H2O2 adsorbed on Rh(111) precovered with 6.0 Cl per nm², 1.01 nm² cell; r2SCAN+rVV10//rev-vdW-DF2 (remark: the same calculation in rev-vdW-DF2 missed its lab check on clean surfaces; an adsorbed state may be short-lived; the slab's lower magnetic state isn't used); Ead (negative = bound) -0.84 eV; change in adsorption energy relative to the clean surface (positive = weaker binding) -0.05 eV